Lu3RhO6 (P21/c), (010)-oriented surface; r2SCAN+rVV10; surface formation energy: 1.81 J m-2
Co3RhPt2 (R32); r²SCAN; cell volume per atom: 13.1 Å³ per atom
ScInN2 (Pna21); r²SCAN; calculated band gap: 2.39 eV
LiAlO2 (Pmmn); HSE; Young's modulus calculated with HSE06: 227 GPa; HSE06 shear modulus G: 91 GPa; HSE06 bulk modulus: 149 GPa; specific stiffness (E/ρ): 66.7 GPa cm³/g
Co2Ni4B (Pbcm); r²SCAN; cell volume per atom: 9.9 Å³ per atom
PbTiO2 (C2/m); r2SCAN+U+rVV10; cell volume per atom: 16.4 Å³ per atom
wurtzite CuH; r²SCAN; modulus of rigidity (G): 37 GPa; elastic modulus: 100 GPa
Sb14B19N19Te14S7 (P3); r2SCAN+rVV10; magnetization M: 0.00 Bohr magnetons per atom
ordered Ta2.5Nb0.5C2 (C2/m); r²SCAN; density ρ: 13.49 g/cm3; signed distance to the hull of all other phases (positive above): 85 meV per atom; cohesive energy: 8.29 eV/atom; density of states at the Fermi level: 0.23 per eV per atom
Lu2B4O9 (P-1); DD-r2SCANH with spin-orbit coupling; calculated band gap: 9.34 eV
ordered Ga0.6Al0.4N (C2); r²SCAN; ΔH_f: -1.03 eV/atom
MgSiO3 (C2/m); HSE; calculated minimum direct band gap: 6.88 eV [measured: MgSiO3 (enstatite, Pbca): band gap 8.8 eV (300 K, normal-incidence specular reflectance)]